Calculated properties

compound, symmetry, theory, volume [Å^3/atom]
SrSc2Hf2Sb2S, I4/mmm, r2SCAN, 23.8
RuTm3, Pnma, r2SCAN, 24.8